CsKS (P4/nmm), (100) surface, 10.1 Å film by HSEsol => ionization energy 3.44 eV
VOBr2 (Immm), sheet, 2 layers by r2SCAN+D3(BJ) => ionization energy 6.65 eV
cubic SrAuP(001) surface (P213), slab thickness = 6.5 Å by DFT-HSE06 => ionization energy 3.79 eV
tetragonal titanium monosulfide(100) surface (I41md), slab thickness = 11.2 Å by r2SCAN+D3(BJ)-ATM => ionization energy 4.51 eV
monoclinic HfTiSnS6 (Cm), nanosheet, 2-layer-thick film by HISS (remark: doubtful) => ionization energy 7.45 eV
orthorhombic Ga2BN2P(100) surface (Imm2), slab thickness = 9.6 Å by DFT-r2SCAN => ionization energy 5.52 eV
orthorhombic Sc2S2Te(010) surface (Immm), slab thickness = 7.6 Å by DFT (LDA) => ionization energy 5.63 eV
antifluorite magnesium germanide(111) surface, slab thickness = 11.0 Å by DFT (LDA) => ionization energy 3.35 eV
trigonal Ca2SF2(10-11) surface (P-3m1), slab thickness = 9.0 Å by DFT-r2SCAN => ionization energy 2.37 eV
monoclinic Ga4TeS3 (Cm), nanosheet, 2-layer-thick film by TASK (remark: doubtful) => ionization energy 4.90 eV
rhombohedral LiDySe2(11-20) surface (R-3m), slab thickness = 4.0 Å by PBEsol+SOC => ionization energy 4.97 eV
Zn2OSe (I-42d), (110) surface, 7.2 Å film by DFT-r2SCAN => ionization energy 5.89 eV
tetragonal Ca3SnSe4(110) surface (P4/mmm), slab thickness = 5.9 Å by HSE03 => ionization energy 4.49 eV
monoclinic RhSnTe(110) surface (P21/c), slab thickness = 8.8 Å by HISS+SOC (remark: doubtful) => ionization energy 5.19 eV
monoclinic HgTeSe2 (C2/m), nanosheet, 2-layer-thick film by r2SCAN+D3(BJ) => ionization energy 5.06 eV
orthorhombic cesium bromodiiodide(001) surface (Pnma), slab thickness = 14.5 Å by HSEsol => ionization energy 6.73 eV
monoclinic BeZnS2(11-20) surface (Cm), slab thickness = 3.6 Å by DFT-r2SCAN => ionization energy 6.81 eV
tetragonal LaInOSe2(100) surface (P4/nmm), slab thickness = 8.2 Å by DFT-r2SCAN => ionization energy 4.80 eV
NiAs-type BaO (P63/mmc), (11-20) surface, 3.7 Å film by DFT-r2SCAN => ionization energy 2.05 eV [measured: BaO (Fm-3m): ionisation energy 5 eV (photoemission threshold)]
monoclinic Rb2HOBr(010) surface (P21/m), slab thickness = 8.8 Å by DFT (LDA) => ionization energy 5.02 eV
orthorhombic PbTe2(001) surface (Pnnm), slab thickness = 4.7 Å by SCAN => ionization energy 4.83 eV
monoclinic BaN3Cl(010) surface (P21/m), slab thickness = 8.9 Å by PBEsol+D3 => ionization energy 5.65 eV
orthorhombic MgLa2O4(110) surface (Cmce), slab thickness = 5.0 Å by DFT-PBEsol => ionization energy 4.43 eV
hexagonal Fr3OI(10-10) surface (P63/mmc), slab thickness = 14.1 Å by DFT-PBEsol => ionization energy 3.44 eV
rhombohedral Tl2MnSnCl6(11-20) surface (R-3), slab thickness = 11.1 Å by HSE12 (remark: not the ground state) => ionization energy 6.70 eV
GeS2 (Fdd2), (010) surface, 15.0 Å film by DFT-r2SCAN => ionization energy 6.48 eV
tetragonal In4GaAs2Sb3(100) surface (I-4m2), slab thickness = 8.9 Å by AM05 => ionization energy 4.39 eV
KYbS2, (11-20) slab, thickness ~8 Å, Rb replacing the outermost K atoms by DFT-r2SCAN (remark: 4f levels left out) => ionization energy 4.57 eV
orthorhombic calcium metaplumbate(100) surface (Pnma), slab thickness = 5.9 Å by MS-B86bl => ionization energy 5.59 eV
monoclinic cobalt phosphoselenide(100) surface (P21/c), slab thickness = 16.6 Å by HISS => ionization energy 5.53 eV
GaAlNAs (Pmn21), (100) surface, 8.7 Å film by DFT-r2SCAN => ionization energy 5.30 eV
cubic cesium hexachlororuthenate(IV) (Fm-3m), (110) slab, slab thickness = 10.7 Å by r2SCAN+D3(BJ) => ionization energy 5.95 eV